1. BiNbTe2 (P-3m1): r2SCAN computed E_gap 0.0 eV